Computed values

## gas-phase dissociative electron attachment e⁻ + HfMeCl2 → HfMeCl⁻ + Cl
CCSD(T)//ωB97X-D3(BJ) results
remark: not checked against measurements
thermochemical reaction threshold ΔE(0 K): 4.31 eV

## gas-phase dissociative electron attachment e⁻ + InH(NMe2)2 → InH(NMe2)⁻ + NMe2
ωB97M-V//ωB97X-D3(BJ) results
remark: not checked against measurements
thermochemical reaction threshold ΔE(0 K): 0.83 eV

## dissociative (e,2e) reaction of gas-phase CHF$_2$ leading to neutral CHF and the F⁺ ion
ωB97M-V//ωB97X-D3(BJ) results
remark: not checked against measurements
thermochemical reaction threshold ΔE(0 K): 22.22 eV

## gas-phase dissociative ionization e⁻ + Sn(NMe2)2 → Sn(NMe2) + NMe2⁺ + 2 e⁻
B2GP-PLYP-D3(BJ)//ωB97X-D3(BJ) results
remark: not checked against measurements; a ground state's spin is unsure; the ion is taken intact, though it has a lower isomer
thermochemical reaction threshold ΔE(0 K): 11.38 eV

## gas-phase dissociative electron attachment e⁻ + MoCpCl2 → MoCpCl + Cl⁻
PBE0-D3(BJ)//ωB97X-D3(BJ) results
remark: not checked against measurements
thermochemical reaction threshold ΔE(0 K): 0.39 eV

## the gas-phase ion-pair formation e⁻ + GaMe(NMe2)2 → GaMe(NMe2)⁺ + NMe2⁻ + e⁻
ωB97M-V//ωB97X-D3(BJ) results
remark: not checked against measurements
thermochemical reaction threshold ΔE(0 K): 8.80 eV

## gas-phase dissociative ionization e⁻ + SiHMe(OEt) → SiH(OEt)⁺ + CH3 + 2 e⁻
r2SCAN-D4//ωB97X-D3(BJ) results
remark: not checked against measurements
thermochemical reaction threshold ΔE(0 K): 10.39 eV

## the gas-phase dissociative ionization e⁻ + MgFCl → MgF⁺ + Cl + 2 e⁻
PBE0-D3(BJ)//ωB97X-D3(BJ) results
remark: not checked against measurements
thermochemical reaction threshold ΔE(0 K): 12.57 eV

## gas-phase dissociative electron attachment e⁻ + SnMe3(vinyl) → SnMe3 + C2H3⁻
CCSD(T)//ωB97X-D3(BJ) results
remark: not checked against measurements
thermochemical reaction threshold ΔE(0 K): 2.70 eV

## electron-attachment-induced dissociation of gaseous SiCl into Cl⁻ and a neutral silicon atom
r2SCAN-D4//ωB97X-D3(BJ) results
remark: not checked against measurements
thermochemical reaction threshold ΔE(0 K): 0.88 eV

## the gas-phase ion-pair formation e⁻ + GaH(NMe3) → Ga(NMe3)⁺ + H⁻ + e⁻
CCSD(T)//ωB97X-D3(BJ) results
remark: not checked against measurements
thermochemical reaction threshold ΔE(0 K): 6.89 eV

## dissociative (e,2e) reaction of gas-phase TaO$_2$Cl leading to neutral TaOCl and the O⁺ ion
PBE0-D3(BJ)//ωB97X-D3(BJ) results
remark: not checked against measurements; a ground state's spin is unsure; lacks the spin-orbit correction
thermochemical reaction threshold ΔE(0 K): 20.67 eV